Q: What does ωB97M-V//ωB97X-D3(BJ) give for NF2⁻ formation by electron attachment to gas-phase NF2Cl with loss of a neutral chlorine atom (remark: not checked against measurements)?
A: The thermodynamic threshold (T = 0 K) is 0.41 eV.

Task: estimate the PBE0-D3(BJ)//ωB97X-D3(BJ) result for the gas-phase dissociative ionization e⁻ + Ni(MeCp)(allyl) → Ni(allyl) + MeCp⁺ + 2 e⁻ (remark: not checked against measurements; a ground state's spin is unsure).
Answer: thermodynamic threshold (T = 0 K) 11.58 eV

Task: estimate the PBE0-D3(BJ)//ωB97X-D3(BJ) result for the gas-phase ion-pair formation e⁻ + Ge(SiH3)4 → Ge(SiH3)3⁻ + SiH3⁺ + e⁻ (remark: not checked against measurements).
Answer: thermodynamic threshold (T = 0 K) 8.65 eV

Q: What does r²SCAN-D4//ωB97X-D3(BJ) give for the gas-phase ion-pair formation e⁻ + SiH2(NHtBu) → SiH(NHtBu)⁺ + H⁻ + e⁻ (remark: not checked against measurements)?
A: The thermodynamic threshold (T = 0 K) is 9.33 eV.